Calculated properties

compound; system; functional; remark; result
a-Al2O3 with an OH site density of 7.2 sites/nm²; "reaction O-H* + MoO2Cl2 → O-MoO2Cl* + HCl at a full inhibitor layer of 2,2,6,6-tetramethyl-3,5-heptanedione (enol) (bound by Hthd + OH* → C11H19O2* + H2O; 1.8 per nm²), less one molecule per cell,, in-plane cell area 1.11 nm²"; r2SCAN+rVV10; "one patch of a glass that a learned potential made; the slab has a lower form"; "Bader charge of the reacting O atom at the transition state -1.25 e; Bader charge of the reacting H atom at the transition state 0.53 e; Bader charge of the reacting Mo atom at the transition state 2.58 e; Bader charge of the reacting Cl atom at the transition state -0.64 e"
clean surface of amorphous HfO2; etch step CHF3(g) → CF2 (near the surface, with no covalent bond to it) + F (on 1 Hf) + H (on 1 O) (CHF3 breaking its C-F bond), 1.19 nm² slab cell; r2SCAN+rVV10; one patch of a glass that a learned potential made; "Bader charge of the reacting O atom at the transition state -1.34 e; Bader charge of the reacting Hf atom at the transition state 2.75 e; Bader charge of the reacting C atom at the transition state 1.46 e; Bader charge of the reacting F atom at the transition state -0.68 e"
α-quartz SiO2(0001) with 9.7 OH per nm², all in geminal Si(OH)2 pairs; etch step (*O)2Si(OH)2 + HF(g) → (*O)SiF(OH)2 + *OH (HF breaking the Si-O back bond), 1.44 nm² slab cell; r2SCAN+rVV10; -; "Bader charge of the reacting O atom at the transition state -1.57 e; Bader charge of the reacting Si atom at the transition state 3.34 e; Bader charge of the reacting F atom at the transition state -0.81 e; Bader charge of the reacting H atom at the transition state 0.67 e"